Relaxed structures from a DFT study of S at the coincidence interface of Mo(110) with N-terminated wurtzite AlN(000-1)

They can include metastable forms and reference structures, such as a clean host or a free molecule. Learned potentials proposed many of the starting structures, and made any amorphous part.

A periodic cell (Al40Mo71N40S), relaxed in r2SCAN with the first 32 atoms held:
152
Lattice="-2.7286 7.7175 0 -10.9142 0 0 -1.0442 -0.6612 23.7837" pbc="T T T"
N -10.884 4.419 20.343
N -5.427 4.419 20.343
N -8.123 -0.19 20.369
N -2.667 -0.19 20.369
N -10.875 1.337 20.422
N -5.418 1.337 20.422
N -8.164 2.907 20.392
N -2.707 2.907 20.392
N -13.583 5.993 20.377
N -8.126 5.993 20.377
Al -9.059 1.349 21.027
Al -3.602 1.349 21.027
Al -11.819 2.879 21.017
Al -6.362 2.879 21.017
Al -9.093 4.477 21.002
Al -3.636 4.477 21.002
Al -11.752 5.965 21.004
Al -6.295 5.965 21.004
Al -11.789 -0.212 21.061
Al -6.333 -0.212 21.061
Mo -10.664 1.088 23.52
Mo -5.207 1.088 23.52
Mo -7.94 1.014 23.633
Mo -2.483 1.014 23.633
Mo -8.805 3.602 23.628
Mo -3.348 3.602 23.628
Mo -9.786 6.134 23.608
Mo -4.329 6.134 23.608
Mo -11.526 3.683 23.651
Mo -6.069 3.683 23.651
Mo -12.526 6.201 23.652
Mo -7.07 6.201 23.652
Mo -10.517 0.437 2.018
Mo -7.798 0.43 1.998
Mo -5.059 0.439 2.019
Mo -2.343 0.429 1.995
Mo -11.41 2.99 2.008
Mo -8.699 2.986 2.013
Mo -5.952 2.991 2.007
Mo -3.241 2.987 2.016
Mo -12.341 5.566 2.029
Mo -9.595 5.58 2.037
Mo -6.884 5.564 2.031
Mo -4.139 5.58 2.035
Mo -9.594 1.708 4.237
Mo -4.137 1.703 4.238
Mo -1.413 1.71 4.248
Mo -2.322 4.284 4.242
Mo -11.417 6.86 4.248
Mo -8.692 6.858 4.243
Mo -5.961 6.857 4.25
Mo -3.237 6.862 4.245
Mo -6.869 1.712 4.253
Mo -10.502 4.278 4.252
Mo -7.775 4.283 4.251
Mo -5.046 4.279 4.251
Mo -10.502 0.423 6.487
Mo -7.769 0.427 6.48
Mo -5.039 0.415 6.479
Mo -2.318 0.417 6.478
Mo -11.411 3.001 6.451
Mo -8.68 2.999 6.488
Mo -5.951 2.986 6.459
Mo -3.222 2.993 6.474
Mo -12.31 5.579 6.454
Mo -9.59 5.575 6.483
Mo -6.852 5.561 6.477
Mo -4.136 5.567 6.481
Mo -9.601 1.726 8.692
Mo -6.875 1.698 8.743
Mo -4.151 1.71 8.74
Mo -1.388 1.661 8.682
Mo -10.491 4.306 8.699
Mo -7.77 4.274 8.688
Mo -5.062 4.293 8.673
Mo -2.295 4.277 8.671
Mo -3.194 6.832 8.725
Mo -11.386 6.879 8.725
Mo -8.648 6.85 8.703
Mo -5.915 6.862 8.747
S -3.204 3.019 10.51
Mo -11.554 2.992 10.843
Mo -10.579 0.415 10.909
Mo -7.743 0.469 10.867
Mo -2.301 0.482 10.863
Mo -8.807 2.995 10.888
Mo -6.027 2.999 10.883
Mo -4.032 5.341 10.911
Mo -9.499 5.511 10.881
Mo -6.683 5.578 10.913
Mo -12.137 5.701 10.93
Mo -5.077 0.315 10.957
N -6.402 -0.179 12.825
N -0.929 -0.114 12.834
N -3.666 1.243 12.809
N -9.056 1.361 12.751
N -9.109 4.41 12.87
N -11.853 2.928 12.957
N -6.311 2.898 13.023
N -3.674 4.535 12.976
N -6.414 5.939 13.016
N -11.865 5.982 13.017
Al -2.778 2.904 13.397
Al -8.196 -0.197 13.509
Al -2.742 -0.229 13.522
Al -5.439 1.347 13.523
Al -10.917 1.414 13.488
Al -8.112 2.901 13.526
Al -10.922 4.436 13.504
Al -13.666 6.033 13.53
Al -8.205 5.967 13.499
Al -5.442 4.443 13.559
N -2.729 2.892 15.346
N -8.162 -0.165 15.392
N -2.698 -0.188 15.405
N -5.427 1.337 15.406
N -10.877 1.362 15.375
N -8.171 2.897 15.403
N -10.891 4.446 15.408
N -13.629 6.017 15.42
N -8.192 5.99 15.393
N -5.44 4.441 15.453
Al -6.359 -0.187 16.007
Al -0.896 -0.171 16.008
Al -9.09 1.363 16.012
Al -3.623 1.36 15.995
Al -11.834 2.901 15.964
Al -6.352 2.888 16.002
Al -9.095 4.443 16.002
Al -3.624 4.446 15.981
Al -11.817 5.995 15.982
Al -6.367 5.987 15.993
N -11.808 -0.177 17.891
N -6.354 -0.187 17.89
N -9.092 1.358 17.9
N -3.631 1.359 17.894
N -11.824 2.885 17.873
N -6.364 2.88 17.897
N -9.082 4.444 17.889
N -3.619 4.447 17.881
N -11.807 5.993 17.875
N -6.359 5.993 17.883
Al -8.155 -0.188 18.486
Al -2.698 -0.185 18.483
Al -5.432 1.345 18.505
Al -10.895 1.353 18.506
Al -8.169 2.903 18.496
Al -2.712 2.905 18.49
Al -10.899 4.435 18.459
Al -5.436 4.437 18.458
Al -13.611 5.993 18.479
Al -8.157 5.99 18.488

A periodic cell (Al40Mo71N40S), relaxed in r2SCAN with the first 32 atoms held:
152
Lattice="-2.7286 7.7175 0 -10.9142 0 0 -1.0442 -0.6612 23.7837" pbc="T T T"
N -10.884 4.419 20.343
N -5.427 4.419 20.343
N -8.123 -0.19 20.369
N -2.667 -0.19 20.369
N -10.875 1.337 20.422
N -5.418 1.337 20.422
N -8.164 2.907 20.392
N -2.707 2.907 20.392
N -13.583 5.993 20.377
N -8.126 5.993 20.377
Al -9.059 1.349 21.027
Al -3.602 1.349 21.027
Al -11.819 2.879 21.017
Al -6.362 2.879 21.017
Al -9.093 4.477 21.002
Al -3.636 4.477 21.002
Al -11.752 5.965 21.004
Al -6.295 5.965 21.004
Al -11.789 -0.212 21.061
Al -6.333 -0.212 21.061
Mo -10.664 1.088 23.52
Mo -5.207 1.088 23.52
Mo -7.94 1.014 23.633
Mo -2.483 1.014 23.633
Mo -8.805 3.602 23.628
Mo -3.348 3.602 23.628
Mo -9.786 6.134 23.608
Mo -4.329 6.134 23.608
Mo -11.526 3.683 23.651
Mo -6.069 3.683 23.651
Mo -12.526 6.201 23.652
Mo -7.07 6.201 23.652
Mo -7.804 0.449 1.996
Mo -2.348 0.449 1.997
Mo -10.52 0.454 2.017
Mo -5.062 0.454 2.02
Mo -11.413 3.008 2.007
Mo -8.702 3.004 2.016
Mo -5.956 3.009 2.01
Mo -3.247 3.001 2.015
Mo -12.347 5.582 2.029
Mo -9.6 5.6 2.038
Mo -6.889 5.584 2.028
Mo -4.143 5.599 2.038
Mo -9.604 1.74 4.241
Mo -6.879 1.743 4.247
Mo -4.148 1.74 4.24
Mo -1.424 1.74 4.249
Mo -10.515 4.31 4.248
Mo -2.331 4.316 4.246
Mo -8.703 6.892 4.243
Mo -3.246 6.893 4.241
Mo -7.789 4.314 4.25
Mo -5.055 4.312 4.256
Mo -11.428 6.89 4.253
Mo -5.972 6.887 4.256
Mo -10.513 0.47 6.485
Mo -7.784 0.47 6.476
Mo -5.054 0.474 6.487
Mo -2.325 0.475 6.481
Mo -11.426 3.049 6.457
Mo -8.696 3.048 6.48
Mo -3.226 3.043 6.482
Mo -5.968 3.051 6.462
Mo -12.329 5.615 6.463
Mo -9.612 5.616 6.477
Mo -6.878 5.618 6.475
Mo -4.147 5.616 6.493
Mo -9.637 1.772 8.686
Mo -6.938 1.79 8.702
Mo -4.192 1.791 8.702
Mo -1.419 1.752 8.744
Mo -7.808 4.349 8.701
Mo -5.042 4.348 8.692
Mo -2.328 4.328 8.695
Mo -10.509 4.36 8.69
Mo -11.387 6.923 8.734
Mo -8.68 6.912 8.743
Mo -5.898 6.906 8.722
Mo -3.203 6.899 8.703
S -4.752 0.304 10.511
Mo -7.75 0.53 10.833
Mo -10.426 0.45 10.902
Mo -2.312 0.556 10.876
Mo -11.497 3.041 10.908
Mo -8.81 3.08 10.869
Mo -6.065 3.064 10.874
Mo -3.322 3.167 10.914
Mo -12.192 5.636 10.891
Mo -6.723 5.604 10.866
Mo -4.032 5.626 10.945
Mo -9.595 5.589 11.021
N -6.459 -0.324 12.828
N -0.915 -0.223 12.76
N -9.06 1.286 12.776
N -3.509 1.356 12.847
N -9.079 4.362 12.881
N -3.625 4.39 12.884
N -6.302 2.817 12.966
N -11.774 2.881 13.03
N -11.843 5.899 13.021
N -6.387 5.92 13.006
Al -5.387 1.227 13.364
Al -8.194 -0.272 13.521
Al -2.721 -0.238 13.496
Al -10.889 1.329 13.489
Al -8.105 2.826 13.513
Al -5.432 4.38 13.508
Al -13.631 5.935 13.504
Al -8.179 5.925 13.513
Al -2.649 2.863 13.573
Al -10.874 4.394 13.555
N -5.402 1.282 15.322
N -8.161 -0.214 15.405
N -2.679 -0.221 15.386
N -10.866 1.305 15.379
N -8.15 2.849 15.391
N -2.691 2.873 15.439
N -10.861 4.408 15.445
N -5.411 4.394 15.411
N -8.164 5.942 15.4
N -13.63 5.959 15.392
Al -6.341 -0.222 15.978
Al -0.887 -0.219 16.004
Al -9.073 1.318 16.012
Al -3.622 1.314 15.987
Al -6.322 2.83 15.961
Al -11.789 2.857 16.005
Al -9.06 4.403 16.013
Al -3.62 4.414 16.014
Al -6.343 5.945 15.973
Al -11.808 5.954 15.991
N -11.799 -0.204 17.887
N -6.343 -0.207 17.874
N -9.083 1.337 17.9
N -3.628 1.332 17.887
N -11.806 2.859 17.897
N -6.348 2.853 17.872
N -9.065 4.421 17.895
N -3.615 4.428 17.896
N -11.806 5.968 17.88
N -6.344 5.967 17.869
Al -8.144 -0.208 18.481
Al -2.691 -0.209 18.481
Al -10.883 1.327 18.513
Al -5.426 1.323 18.503
Al -8.153 2.88 18.494
Al -2.705 2.88 18.49
Al -10.885 4.416 18.465
Al -5.433 4.413 18.46
Al -13.605 5.973 18.49
Al -8.144 5.974 18.482

A periodic cell (Al40Mo71N40S), relaxed in r2SCAN with the first 32 atoms held:
152
Lattice="-2.7286 7.7175 0 -10.9142 0 0 -1.0442 -0.6612 23.7837" pbc="T T T"
N -10.884 4.419 20.343
N -5.427 4.419 20.343
N -8.123 -0.19 20.369
N -2.667 -0.19 20.369
N -10.875 1.337 20.422
N -5.418 1.337 20.422
N -8.164 2.907 20.392
N -2.707 2.907 20.392
N -13.583 5.993 20.377
N -8.126 5.993 20.377
Al -9.059 1.349 21.027
Al -3.602 1.349 21.027
Al -11.819 2.879 21.017
Al -6.362 2.879 21.017
Al -9.093 4.477 21.002
Al -3.636 4.477 21.002
Al -11.752 5.965 21.004
Al -6.295 5.965 21.004
Al -11.789 -0.212 21.061
Al -6.333 -0.212 21.061
Mo -10.664 1.088 23.52
Mo -5.207 1.088 23.52
Mo -7.94 1.014 23.633
Mo -2.483 1.014 23.633
Mo -8.805 3.602 23.628
Mo -3.348 3.602 23.628
Mo -9.786 6.134 23.608
Mo -4.329 6.134 23.608
Mo -11.526 3.683 23.651
Mo -6.069 3.683 23.651
Mo -12.526 6.201 23.652
Mo -7.07 6.201 23.652
Mo -10.526 0.446 2.018
Mo -7.81 0.441 1.997
Mo -5.067 0.446 2.016
Mo -2.352 0.443 1.995
Mo -11.417 3.002 2.009
Mo -8.707 2.996 2.015
Mo -5.959 3 2.007
Mo -3.25 2.997 2.015
Mo -12.347 5.575 2.028
Mo -9.604 5.592 2.035
Mo -6.89 5.574 2.027
Mo -4.147 5.591 2.037
Mo -9.608 1.729 4.237
Mo -6.886 1.729 4.246
Mo -4.152 1.727 4.242
Mo -1.429 1.733 4.247
Mo -7.794 4.302 4.246
Mo -5.062 4.298 4.249
Mo -2.338 4.303 4.245
Mo -8.706 6.878 4.237
Mo -3.249 6.883 4.238
Mo -10.52 4.299 4.258
Mo -11.435 6.876 4.25
Mo -5.979 6.879 4.251
Mo -5.983 3.017 6.443
Mo -7.787 0.45 6.476
Mo -10.523 0.467 6.474
Mo -5.061 0.457 6.49
Mo -2.328 0.458 6.47
Mo -11.441 3.034 6.458
Mo -8.698 3.023 6.487
Mo -3.245 3.028 6.482
Mo -12.341 5.602 6.471
Mo -9.61 5.595 6.483
Mo -6.88 5.591 6.466
Mo -4.155 5.602 6.475
Mo -9.639 1.746 8.671
Mo -6.907 1.727 8.725
Mo -4.186 1.756 8.694
Mo -1.464 1.758 8.728
Mo -10.504 4.33 8.693
Mo -7.782 4.303 8.711
Mo -5.079 4.315 8.665
Mo -2.313 4.304 8.689
Mo -11.398 6.908 8.732
Mo -8.679 6.859 8.708
Mo -5.963 6.947 8.692
Mo -3.224 6.901 8.736
S -4.059 5.499 10.505
Mo -5.062 0.393 10.879
Mo -10.53 0.521 10.906
Mo -7.717 0.485 10.863
Mo -2.292 0.548 10.857
Mo -11.546 3.033 10.915
Mo -8.887 2.979 10.905
Mo -6.09 2.955 10.936
Mo -9.535 5.513 10.897
Mo -12.179 5.632 10.851
Mo -6.626 5.665 10.853
Mo -3.464 3.144 11.012
N -6.371 -0.2 12.8
N -0.878 -0.154 12.792
N -9.043 1.333 12.751
N -3.576 1.321 12.756
N -9.086 4.401 12.859
N -11.772 2.88 13.035
N -6.33 2.88 13.021
N -3.598 4.279 13.024
N -11.868 5.942 13
N -6.335 5.918 12.977
Al -8.185 -0.241 13.487
Al -2.682 -0.246 13.471
Al -10.868 1.345 13.523
Al -5.412 1.338 13.485
Al -8.121 2.88 13.527
Al -10.893 4.429 13.519
Al -5.387 4.397 13.543
Al -13.678 5.921 13.459
Al -8.14 5.948 13.454
Al -2.635 2.825 13.61
N -8.141 -0.196 15.374
N -2.679 -0.204 15.368
N -10.844 1.319 15.402
N -5.392 1.317 15.377
N -8.154 2.873 15.402
N -10.864 4.425 15.423
N -5.415 4.414 15.441
N -13.631 5.966 15.379
N -8.159 5.968 15.361
N -2.67 2.839 15.471
Al -6.335 -0.213 15.982
Al -0.879 -0.214 15.994
Al -9.058 1.331 16.017
Al -3.605 1.313 16.028
Al -11.77 2.868 16.015
Al -6.331 2.865 15.991
Al -9.066 4.432 15.999
Al -3.606 4.414 15.998
Al -11.812 5.969 15.966
Al -6.343 5.965 15.97
N -11.799 -0.199 17.882
N -6.341 -0.202 17.873
N -9.074 1.341 17.902
N -3.624 1.333 17.911
N -11.795 2.869 17.904
N -6.349 2.863 17.888
N -9.063 4.436 17.886
N -3.608 4.431 17.891
N -11.802 5.98 17.865
N -6.344 5.979 17.867
Al -8.142 -0.204 18.483
Al -2.685 -0.206 18.488
Al -10.878 1.331 18.511
Al -5.427 1.329 18.509
Al -8.156 2.891 18.495
Al -2.698 2.888 18.492
Al -10.882 4.429 18.463
Al -5.426 4.423 18.458
Al -13.601 5.978 18.483
Al -8.142 5.981 18.484

A periodic cell (Al40Mo71N40S), relaxed in r2SCAN with the first 32 atoms held:
152
Lattice="-2.7286 7.7175 0 -10.9142 0 0 -1.0442 -0.6612 23.7837" pbc="T T T"
N -10.884 4.419 20.343
N -5.427 4.419 20.343
N -8.123 -0.19 20.369
N -2.667 -0.19 20.369
N -10.875 1.337 20.422
N -5.418 1.337 20.422
N -8.164 2.907 20.392
N -2.707 2.907 20.392
N -13.583 5.993 20.377
N -8.126 5.993 20.377
Al -9.059 1.349 21.027
Al -3.602 1.349 21.027
Al -11.819 2.879 21.017
Al -6.362 2.879 21.017
Al -9.093 4.477 21.002
Al -3.636 4.477 21.002
Al -11.752 5.965 21.004
Al -6.295 5.965 21.004
Al -11.789 -0.212 21.061
Al -6.333 -0.212 21.061
Mo -10.664 1.088 23.52
Mo -5.207 1.088 23.52
Mo -7.94 1.014 23.633
Mo -2.483 1.014 23.633
Mo -8.805 3.602 23.628
Mo -3.348 3.602 23.628
Mo -9.786 6.134 23.608
Mo -4.329 6.134 23.608
Mo -11.526 3.683 23.651
Mo -6.069 3.683 23.651
Mo -12.526 6.201 23.652
Mo -7.07 6.201 23.652
Mo -10.547 0.409 2.017
Mo -7.827 0.403 1.994
Mo -5.09 0.409 2.015
Mo -2.37 0.403 1.994
Mo -11.438 2.96 2.004
Mo -8.727 2.96 2.012
Mo -5.979 2.961 2.003
Mo -3.268 2.96 2.013
Mo -12.368 5.54 2.026
Mo -6.911 5.539 2.027
Mo -9.626 5.552 2.034
Mo -4.166 5.552 2.033
Mo -9.643 1.664 4.234
Mo -6.92 1.67 4.247
Mo -4.181 1.663 4.227
Mo -1.458 1.67 4.245
Mo -10.552 4.241 4.248
Mo -7.826 4.235 4.233
Mo -5.093 4.237 4.249
Mo -2.365 4.236 4.243
Mo -11.469 6.818 4.241
Mo -8.738 6.819 4.24
Mo -6.008 6.813 4.24
Mo -3.28 6.816 4.242
Mo -11.476 2.934 6.45
Mo -6.014 2.928 6.444
Mo -10.569 0.364 6.487
Mo -7.843 0.364 6.473
Mo -5.114 0.358 6.467
Mo -2.383 0.362 6.464
Mo -8.752 2.939 6.482
Mo -3.283 2.935 6.474
Mo -12.388 5.507 6.479
Mo -9.671 5.506 6.468
Mo -6.932 5.501 6.454
Mo -4.203 5.501 6.47
Mo -9.697 1.644 8.709
Mo -6.979 1.633 8.711
Mo -4.265 1.648 8.685
Mo -1.5 1.65 8.702
Mo -10.574 4.224 8.69
Mo -7.846 4.196 8.65
Mo -5.106 4.2 8.667
Mo -2.378 4.191 8.679
Mo -3.255 6.744 8.699
Mo -11.469 6.807 8.733
Mo -8.747 6.774 8.703
Mo -6.037 6.753 8.704
S -2.079 0.124 10.465
Mo -5.256 0.295 10.853
Mo -7.76 0.418 10.882
Mo -3.454 2.805 10.894
Mo -8.884 2.893 10.885
Mo -6.124 2.962 10.904
Mo -4.137 5.29 10.866
Mo -9.624 5.392 10.859
Mo -6.838 5.442 10.858
Mo -12.231 5.562 10.901
Mo -10.7 0.275 10.989
Mo -11.574 2.979 10.953
N -9.006 1.373 12.754
N -3.594 1.468 12.845
N -6.347 -0.106 12.859
N -9.06 4.454 12.882
N -3.599 4.492 12.912
N -6.331 6.038 12.887
N -0.77 -0.107 12.992
N -11.761 2.932 13.027
N -6.303 2.954 13.023
N -11.794 5.982 13.012
Al -2.639 -0.091 13.392
Al -8.142 -0.181 13.528
Al -5.377 1.425 13.513
Al -8.089 2.933 13.525
Al -10.851 4.467 13.543
Al -5.399 4.498 13.517
Al -13.591 6.026 13.54
Al -8.143 6.036 13.459
Al -10.815 1.416 13.554
Al -2.656 2.957 13.555
N -2.665 -0.139 15.34
N -8.126 -0.145 15.404
N -10.818 1.401 15.431
N -5.386 1.38 15.404
N -8.132 2.924 15.404
N -2.667 2.939 15.432
N -10.84 4.476 15.437
N -5.395 4.485 15.415
N -13.589 6.012 15.431
N -8.135 6.023 15.363
Al -6.312 -0.156 15.993
Al -0.866 -0.15 15.975
Al -9.038 1.389 16.037
Al -3.584 1.38 15.996
Al -11.768 2.931 16.016
Al -6.312 2.927 15.99
Al -9.039 4.48 16.001
Al -3.596 4.479 16.019
Al -11.78 6.016 16
Al -6.317 6.039 15.962
N -11.79 -0.165 17.876
N -6.327 -0.171 17.881
N -9.06 1.374 17.917
N -3.608 1.371 17.895
N -11.795 2.904 17.905
N -6.339 2.902 17.888
N -9.051 4.466 17.889
N -3.606 4.463 17.902
N -11.786 6.009 17.887
N -6.332 6.014 17.863
Al -8.128 -0.175 18.489
Al -2.675 -0.171 18.481
Al -10.872 1.361 18.506
Al -5.411 1.362 18.5
Al -8.144 2.921 18.498
Al -2.693 2.917 18.495
Al -10.871 4.454 18.467
Al -5.422 4.457 18.462
Al -13.595 6.011 18.482
Al -8.13 6.01 18.484

A periodic cell (Al40Mo71N40S), relaxed in r2SCAN with the first 32 atoms held:
152
Lattice="-2.7286 7.7175 0 -10.9142 0 0 -1.0442 -0.6612 23.7837" pbc="T T T"
N -10.884 4.419 20.343
N -5.427 4.419 20.343
N -8.123 -0.19 20.369
N -2.667 -0.19 20.369
N -10.875 1.337 20.422
N -5.418 1.337 20.422
N -8.164 2.907 20.392
N -2.707 2.907 20.392
N -13.583 5.993 20.377
N -8.126 5.993 20.377
Al -9.059 1.349 21.027
Al -3.602 1.349 21.027
Al -11.819 2.879 21.017
Al -6.362 2.879 21.017
Al -9.093 4.477 21.002
Al -3.636 4.477 21.002
Al -11.752 5.965 21.004
Al -6.295 5.965 21.004
Al -11.789 -0.212 21.061
Al -6.333 -0.212 21.061
Mo -10.664 1.088 23.52
Mo -5.207 1.088 23.52
Mo -7.94 1.014 23.633
Mo -2.483 1.014 23.633
Mo -8.805 3.602 23.628
Mo -3.348 3.602 23.628
Mo -9.786 6.134 23.608
Mo -4.329 6.134 23.608
Mo -11.526 3.683 23.651
Mo -6.069 3.683 23.651
Mo -12.526 6.201 23.652
Mo -7.07 6.201 23.652
Mo -10.558 0.407 2.017
Mo -7.84 0.403 1.995
Mo -5.1 0.408 2.018
Mo -2.382 0.401 1.998
Mo -11.449 2.959 2.009
Mo -8.738 2.961 2.014
Mo -5.988 2.96 2.006
Mo -3.28 2.961 2.015
Mo -12.379 5.537 2.029
Mo -6.919 5.536 2.03
Mo -9.637 5.552 2.036
Mo -4.179 5.552 2.037
Mo -9.661 1.665 4.236
Mo -6.933 1.671 4.248
Mo -4.198 1.664 4.243
Mo -7.843 4.237 4.237
Mo -2.39 4.24 4.246
Mo -8.757 6.82 4.237
Mo -6.026 6.82 4.248
Mo -3.303 6.819 4.248
Mo -1.479 1.675 4.251
Mo -10.574 4.242 4.254
Mo -5.109 4.239 4.256
Mo -11.489 6.817 4.25
Mo -6.048 2.935 6.45
Mo -10.603 0.366 6.49
Mo -7.866 0.364 6.473
Mo -5.134 0.375 6.475
Mo -2.402 0.362 6.483
Mo -11.513 2.932 6.453
Mo -8.783 2.925 6.46
Mo -3.315 2.942 6.501
Mo -12.421 5.508 6.482
Mo -9.689 5.497 6.465
Mo -6.953 5.506 6.461
Mo -4.228 5.511 6.482
Mo -9.725 1.638 8.682
Mo -7.009 1.648 8.718
Mo -4.258 1.63 8.708
Mo -1.551 1.625 8.737
Mo -10.598 4.218 8.684
Mo -7.868 4.214 8.692
Mo -5.119 4.205 8.681
Mo -2.409 4.21 8.716
Mo -11.508 6.79 8.726
Mo -8.81 6.799 8.654
Mo -6.068 6.806 8.758
Mo -3.328 6.76 8.762
S -6.902 5.381 10.553
Mo -5.26 0.232 10.812
Mo -6.13 2.945 10.847
Mo -9.597 5.383 10.8
Mo -10.707 0.304 10.867
Mo -7.779 0.406 10.866
Mo -9.022 2.798 10.95
Mo -11.592 2.946 10.926
Mo -3.457 2.945 10.927
Mo -4.371 5.396 10.868
Mo -12.226 5.526 10.899
Mo -2.332 0.481 10.965
N -6.296 -0.161 12.809
N -8.964 1.371 12.8
N -3.495 1.401 12.803
N -9.015 4.436 12.807
N -3.584 4.436 12.849
N -0.85 -0.098 12.872
N -11.722 2.925 13.04
N -6.265 2.95 12.988
N -11.801 5.982 12.996
N -6.205 6.059 13.118
Al -5.349 1.4 13.449
Al -8.04 5.992 13.427
Al -8.106 -0.199 13.512
Al -10.794 1.397 13.513
Al -8.045 2.925 13.516
Al -2.601 2.94 13.546
Al -10.813 4.467 13.507
Al -5.367 4.479 13.55
Al -13.612 6.014 13.475
Al -2.623 -0.134 13.602
N -8.096 -0.159 15.387
N -10.798 1.37 15.402
N -5.351 1.361 15.362
N -8.104 2.919 15.396
N -2.649 2.931 15.42
N -5.359 4.447 15.446
N -10.816 4.465 15.411
N -13.589 6.013 15.382
N -8.119 6 15.352
N -2.623 -0.118 15.465
Al -6.284 -0.176 15.975
Al -0.822 -0.156 16.021
Al -9.014 1.377 16.013
Al -3.575 1.395 16.031
Al -11.741 2.915 15.991
Al -6.287 2.9 15.989
Al -9.021 4.47 15.996
Al -3.57 4.472 16.02
Al -11.764 6.004 15.968
Al -6.3 6.012 15.951
N -11.764 -0.172 17.901
N -6.313 -0.177 17.87
N -9.048 1.367 17.901
N -3.603 1.376 17.914
N -11.78 2.894 17.889
N -6.327 2.888 17.887
N -9.042 4.457 17.886
N -3.585 4.462 17.902
N -11.777 6.001 17.866
N -6.323 6.002 17.862
Al -8.117 -0.182 18.479
Al -2.666 -0.179 18.478
Al -10.854 1.36 18.51
Al -5.406 1.354 18.509
Al -8.134 2.914 18.494
Al -2.677 2.917 18.499
Al -10.862 4.448 18.46
Al -5.41 4.448 18.457
Al -13.576 6.004 18.491
Al -8.119 6.002 18.481

A periodic cell (Al40Mo71N40S), relaxed in r2SCAN with the first 32 atoms held:
152
Lattice="-2.7286 7.7175 0 -10.9142 0 0 -1.0442 -0.6612 23.7837" pbc="T T T"
N -10.884 4.419 20.343
N -5.427 4.419 20.343
N -8.123 -0.19 20.369
N -2.667 -0.19 20.369
N -10.875 1.337 20.422
N -5.418 1.337 20.422
N -8.164 2.907 20.392
N -2.707 2.907 20.392
N -13.583 5.993 20.377
N -8.126 5.993 20.377
Al -9.059 1.349 21.027
Al -3.602 1.349 21.027
Al -11.819 2.879 21.017
Al -6.362 2.879 21.017
Al -9.093 4.477 21.002
Al -3.636 4.477 21.002
Al -11.752 5.965 21.004
Al -6.295 5.965 21.004
Al -11.789 -0.212 21.061
Al -6.333 -0.212 21.061
Mo -10.664 1.088 23.52
Mo -5.207 1.088 23.52
Mo -7.94 1.014 23.633
Mo -2.483 1.014 23.633
Mo -8.805 3.602 23.628
Mo -3.348 3.602 23.628
Mo -9.786 6.134 23.608
Mo -4.329 6.134 23.608
Mo -11.526 3.683 23.651
Mo -6.069 3.683 23.651
Mo -12.526 6.201 23.652
Mo -7.07 6.201 23.652
Mo -10.486 0.492 2.014
Mo -7.774 0.486 1.997
Mo -5.031 0.49 2.016
Mo -2.316 0.483 1.995
Mo -11.383 3.045 2.007
Mo -8.672 3.039 2.014
Mo -5.93 3.046 2.009
Mo -3.214 3.037 2.014
Mo -12.317 5.62 2.03
Mo -9.572 5.632 2.038
Mo -6.862 5.621 2.029
Mo -4.113 5.631 2.037
Mo -9.557 1.793 4.244
Mo -6.833 1.792 4.244
Mo -4.103 1.795 4.233
Mo -1.371 1.794 4.246
Mo -10.462 4.364 4.248
Mo -5.009 4.366 4.243
Mo -2.28 4.365 4.248
Mo -3.197 6.948 4.237
Mo -8.66 6.951 4.245
Mo -7.743 4.368 4.25
Mo -11.379 6.939 4.255
Mo -5.925 6.942 4.253
Mo -10.433 0.547 6.488
Mo -4.988 0.544 6.477
Mo -7.718 0.553 6.479
Mo -2.257 0.554 6.471
Mo -11.35 3.123 6.472
Mo -8.625 3.117 6.482
Mo -5.901 3.126 6.455
Mo -3.163 3.131 6.468
Mo -12.252 5.7 6.451
Mo -9.537 5.694 6.502
Mo -6.801 5.7 6.451
Mo -4.067 5.706 6.459
Mo -4.052 1.836 8.655
Mo -9.525 1.88 8.741
Mo -1.333 1.857 8.728
Mo -10.455 4.435 8.707
Mo -4.998 4.442 8.689
Mo -2.251 4.434 8.686
Mo -7.728 4.454 8.674
Mo -11.292 7.026 8.747
Mo -8.598 7.005 8.698
Mo -5.828 7.014 8.723
Mo -3.13 7.002 8.674
Mo -6.774 1.843 8.765
S -5.923 3.269 10.587
Mo -3.291 3.303 10.742
Mo -8.533 3.29 10.789
Mo -6.69 5.775 10.837
Mo -10.318 0.559 10.884
Mo -7.705 0.557 10.945
Mo -4.829 0.579 10.865
Mo -2.265 0.628 10.884
Mo -11.487 3.121 10.908
Mo -12.132 5.739 10.931
Mo -9.441 5.705 10.954
Mo -3.854 5.876 10.96
N -6.436 -0.3 12.772
N -0.975 -0.284 12.765
N -9.121 1.208 12.825
N -3.679 1.217 12.816
N -3.699 4.336 12.811
N -9.123 4.345 12.863
N -11.82 2.832 13.015
N -6.404 5.832 12.977
N -11.88 5.873 13.046
N -6.45 2.743 13.234
Al -8.227 -0.31 13.536
Al -2.781 -0.331 13.49
Al -5.499 1.247 13.547
Al -10.941 1.267 13.495
Al -2.735 2.799 13.478
Al -5.503 4.28 13.507
Al -10.913 4.359 13.54
Al -13.676 5.865 13.514
Al -8.188 5.869 13.496
Al -8.227 2.783 13.568
N -2.719 -0.258 15.378
N -8.176 -0.248 15.413
N -5.428 1.225 15.427
N -10.916 1.257 15.381
N -8.253 2.819 15.449
N -2.743 2.819 15.377
N -10.907 4.375 15.434
N -5.439 4.376 15.422
N -13.666 5.913 15.393
N -8.2 5.91 15.388
Al -6.387 2.81 15.922
Al -6.371 -0.273 16.025
Al -0.928 -0.265 16.002
Al -9.126 1.277 16.032
Al -3.64 1.276 16.009
Al -11.838 2.821 15.978
Al -9.115 4.378 16.027
Al -3.655 4.366 16.005
Al -11.842 5.918 15.988
Al -6.375 5.912 15.98
N -6.366 -0.234 17.901
N -0.909 -0.23 17.885
N -9.111 1.307 17.915
N -3.638 1.314 17.9
N -11.832 2.839 17.882
N -6.376 2.837 17.863
N -9.093 4.411 17.906
N -3.632 4.401 17.891
N -11.829 5.948 17.877
N -6.367 5.95 17.873
Al -8.167 -0.23 18.49
Al -2.709 -0.229 18.486
Al -10.909 1.306 18.511
Al -5.448 1.313 18.495
Al -8.175 2.863 18.486
Al -2.72 2.863 18.495
Al -10.909 4.397 18.464
Al -5.454 4.39 18.453
Al -13.625 5.951 18.487
Al -8.162 5.953 18.494
